TaN [P-6m2], S trapped at a vacancy of Ta, S next to 2 N
functional: r2SCAN meta-GGA
ħω_min of the three S normal modes (frozen host): 31 meV
intermediate ħω of the three localized S modes in a rigid host lattice: 32 meV
vibrational quantum hν of S in a rigid host (stiffest of three modes): 36 meV

Ni2Si [Pnma], V_Si–S complex, S adjacent to 9 Ni
functional: r2SCAN meta-GGA
ħω_min of the three S normal modes (frozen host): 29 meV
intermediate ħω of the three localized S modes in a rigid host lattice: 35 meV
vibrational quantum hν of S in a rigid host (stiffest of three modes): 38 meV